Computed values

Task: estimate the r2SCAN+U+rVV10 shifted to the HSE06 gap result for KCoMoCl6 (C2).
Answer: refractive index at 589 nm (along c) 1.81, refractive index at 589 nm (along a) 1.86 and refractive index at 589 nm (along b) 1.86

Task: estimate the r2SCAN shifted to the HSE06 gap result for O7 S2 Sr1 (P-1).
Answer: refractive index at 589 nm (at 45° from b) 1.47, refractive index at 589 nm (at 35° from c) 1.47 and refractive index at 589 nm (at 28° from a) 1.48

Task: estimate the r2SCAN shifted to the HSE06 gap result for nitratine (NaNO3) (R-3c).
Answer: refractive index at 589 nm (across c) 1.68 and refractive index at 589 nm (along c) 1.35
In experiments on it, the refractive index is 1.584 (trigonal, single crystal, at 589.3 nm, in the basal plane) and the refractive index is 1.3369 (nitratine, single crystal, at 589 nm, along c, 293 K).

Task: estimate the r2SCAN+rVV10 shifted to the HSE06 gap result for Ge1 Se1 Te1 (P1).
Answer: refractive index at 589 nm (at 16° from a) 2.90, refractive index at 589 nm (at 28° from c) 3.89 and refractive index at 589 nm (at 22° from b) 4.22

Task: estimate the r2SCAN shifted to the HSE06 gap result for Fe1 Pt1 Sb2 Zr2 (I-42d).
Answer: refractive index at 589 nm (across c) 5.79 and refractive index at 589 nm (along c) 5.65

Q: What does r2SCAN+rVV10 shifted to the HSE06 gap give for Br5 Rb1 Tc1 (C2/c)?
A: The refractive index at 589 nm (along b) is 2.53, the refractive index at 589 nm (perpendicular to the bc plane) is 2.74 and the refractive index at 589 nm (along c) is 2.94.

Task: estimate the r2SCAN+rVV10 shifted to the HSE06 gap result for C4H12N18O4Zn (P21/c).
Answer: refractive index at 589 nm (at 18° from c) 1.50, refractive index at 589 nm (at 36° from a) 1.86 and refractive index at 589 nm (along b) 1.90

Task: estimate the r2SCAN shifted to the HSE06 gap result for Co1 Np3 O12 Tl2 (C2/m).
Answer: refractive index at 589 nm (along b) 2.30, refractive index at 589 nm (at 59° from c) 2.34 and refractive index at 589 nm (at 29° from a) 2.40

Q: What does r2SCAN shifted to the HSE06 gap give for Ca1 Mo1 N2 (P63/mmc)?
A: The refractive index at 589 nm (across c) is 4.63 and the refractive index at 589 nm (along c) is 3.06.

Task: estimate the r2SCAN shifted to the HSE06 gap result for F3 K1 O2 W1 (Imma).
Answer: refractive index at 589 nm (along a) 1.77, refractive index at 589 nm (along b) 1.54 and refractive index at 589 nm (along c) 1.65

Q: What does r2SCAN+rVV10 shifted to the HSE06 gap give for Np1 Rb2 Sc2 Se6 (C2/m)?
A: The refractive index at 589 nm (perpendicular to the ab plane) is 2.29, the refractive index at 589 nm (at 3° from b) is 2.64 and the refractive index at 589 nm (at 3° from a) is 2.65.

Task: estimate the r2SCAN+rVV10 shifted to the HSE06 gap result for Ba3 Ge1 S5 (Pnma).
Answer: refractive index at 589 nm (along a) 2.35, refractive index at 589 nm (along b) 2.33 and refractive index at 589 nm (along c) 2.30

Task: estimate the r2SCAN shifted to the HSE06 gap result for Cl1 Mo1 O4 Yb1 (P-1).
Answer: refractive index at 589 nm (at 50° from b) 1.85, refractive index at 589 nm (at 11° from c) 1.94 and refractive index at 589 nm (at 34° from a) 1.97

Q: What does r2SCAN+rVV10 shifted to the HSE06 gap give for C10H9NO4 (P-1)?
A: The refractive index at 589 nm (at 17° from a) is 1.57, the refractive index at 589 nm (at 41° from c) is 1.92 and the refractive index at 589 nm (at 49° from b) is 2.41.

Q: What does r2SCAN shifted to the HSE06 gap give for Ge1 Rb1 (I41/acd)?
A: The refractive index at 589 nm (across c) is 3.71 and the refractive index at 589 nm (along c) is 3.73.

Task: estimate the r2SCAN shifted to the HSE06 gap result for Ca3 Li1 N5 Si2 (C2/c).
Answer: refractive index at 589 nm (at 9° from a) 2.12, refractive index at 589 nm (along b) 2.20 and refractive index at 589 nm (nearly perpendicular to the ab plane) 2.20